GaB3P4 in Cm / PET-OMAD-S (machine-learned potential) / bulk modulus B 134 GPa
Cs₂AuCl in P4/mmm, No. 123 / DD-RSH-CAM / calculated band gap 3.15 eV
CaAgRhH₆ in F4̄3m, No. 216, uniaxially strained by -0.75% along [001] / vdW-DF2 / cell volume per atom 10.5 Å3/atom
PbCdSe₂ in R3m, No. 160 / DFT (PBEsol) / cell volume per atom 32.6 Å3/atom
CaCdSn₂O₆ in Imm2, No. 44 / r2SCAN+D3(BJ) / CBM effective mass 0.27 mₑ
Cs2AuH in R-3m / DFT (PBEsol) / CBM effective mass 0.35 mₑ
CsKNaP in P-3m1 / vdW-DF3-opt2 (remark: doubtful: it relaxed to a cell whose proportions differ from the given one's by over 8%) / lowest zone-center optical phonon frequency (negative if imaginary) 46.52 cm⁻¹
Sc₂S in P3̄m1, No. 164, uniaxially strained by +1.2% along [11̄00] / DFT (PBEsol) / cell volume per atom 20.1 Å3/atom
Pd₄Ni in I4/mmm, No. 139, uniaxially strained by +2% along [110] / DFT (PBEsol) / average strain perpendicular to the loading direction -0.777 %
SrCaAu2P2 in P-3m1 / DFT (r2SCAN) / lowest zone-center optical phonon frequency (negative if imaginary) 58.03 cm⁻¹
Rh₃PtAl₄ in Pmmm, No. 47 / DFT (LDA) / electronic density of states near the Fermi level (within about 0.2 eV) 0.264 states/eV per atom
AgBS₂ in Cc, No. 9, external pressure of 4 GPa / DFT (r2SCAN) / lowest zone-center optical phonon frequency (negative if imaginary) 52.08 cm⁻¹ / direction-averaged optical dielectric constant 6.729 / isotropically averaged refractive index n(λ → ∞) 2.594
SrPdZnAl₂ in I4mm, No. 107 / PET-OMat-S (machine-learned potential) / bulk modulus B 59 GPa
Li₂TlRhO₄ in P2/m, No. 10 / hybrid DFT (HSE06) / CBM effective mass 0.53 mₑ
Ba₂OsBiO₆ in R3̄, No. 148 / hybrid DFT (HSE06) (remark: not the ground state) / maximum atom-resolved spin moment 1.695 Bohr magnetons
tantalum diarsenide in P4/nmm, No. 129 / r2SCAN+SOC / electronic density of states near the Fermi level (within about 0.2 eV) 0.358 states/eV per atom